Simulation summary

Formula, Space group, Case, Method, Result
Fe2O(AsO4), "C2/c, no. 15", -, r2SCAN+U, density ρ 4.59 g/cm³; energy above the lowest-energy combination of other phases 29 meV atom⁻¹
YSbO3, "Pnma, no. 62", -, r²SCAN, density ρ 5.82 g/cm³; energy above the lowest-energy combination of other phases 151 meV atom⁻¹; energy of cohesion 5.60 eV atom⁻¹
V3Mn4Ga, "Im-3m, no. 229", -, r²SCAN, density ρ 6.81 g/cm³; energy above the lowest-energy combination of other phases -5 meV atom⁻¹; energy of cohesion 3.99 eV atom⁻¹; total density of states (TDOS) at E_F 0.36 per eV per atom
BaFe2TiO6, R3m, -, r2SCAN+U, density ρ 5.43 g/cm³; energy above the lowest-energy combination of other phases 30 meV atom⁻¹
Zn10W3O16, "P3, no. 143", treated as non-magnetic, r²SCAN, density ρ 6.69 g/cm³; energy of cohesion 4.49 eV atom⁻¹; total density of states (TDOS) at E_F 0.258 per eV per atom
Hf2WO7, "P2_1/c, no. 14", treated as non-magnetic, r2SCAN+rVV10, density ρ 8.91 g/cm³; energy of cohesion 7.38 eV atom⁻¹
AgCoF5, "C2/c, no. 15", -, r2SCAN+U, density ρ 4.54 g/cm³; energy above the lowest-energy combination of other phases 5 meV atom⁻¹
Sr3SnOS4, "Pca2_1, no. 29", treated as non-magnetic, r²SCAN, density ρ 3.95 g/cm³; energy of cohesion 4.58 eV atom⁻¹
Mn8Si, "Fmm2, no. 42", -, r²SCAN, density ρ 6.39 g/cm³; energy above the lowest-energy combination of other phases 52 meV atom⁻¹; energy of cohesion 3.46 eV atom⁻¹; total density of states (TDOS) at E_F 0.65 per eV per atom
GdCu3O3, "P222_1, no. 17", -, r²SCAN, density ρ 6.76 g/cm³; energy above the lowest-energy combination of other phases 45 meV atom⁻¹; energy of cohesion 5.08 eV atom⁻¹
BaMnSbSe4, "P2_1/c, no. 14", -, r²SCAN, density ρ 4.81 g/cm³; energy above the lowest-energy combination of other phases 92 meV atom⁻¹; energy of cohesion 3.57 eV atom⁻¹
CoSc2ZrO6, "P-1, no. 2", -, r2SCAN+U, density ρ 4.71 g/cm³; energy above the lowest-energy combination of other phases 34 meV atom⁻¹
Li2IrTeSe5, "P2_1/m, no. 11", -, r2SCAN+rVV10, density ρ 5.66 g/cm³; energy above the lowest-energy combination of other phases 36 meV atom⁻¹; energy of cohesion 3.58 eV atom⁻¹
Ac2Cu2O5, "Pbam, no. 55", -, r2SCAN+U, density ρ 9.06 g/cm³; energy above the lowest-energy combination of other phases 5 meV atom⁻¹
MoGa2B, "Pmmm, no. 47", -, r²SCAN, density ρ 6.42 g/cm³; energy above the lowest-energy combination of other phases 165 meV atom⁻¹; energy of cohesion 4.49 eV atom⁻¹; total density of states (TDOS) at E_F 0.40 per eV per atom
NbCuAu3As3, "P-6m2, no. 187", -, r2SCAN+rVV10, density ρ 11.15 g/cm³; energy above the lowest-energy combination of other phases 250 meV atom⁻¹; energy of cohesion 3.95 eV atom⁻¹; total density of states (TDOS) at E_F 0.38 per eV per atom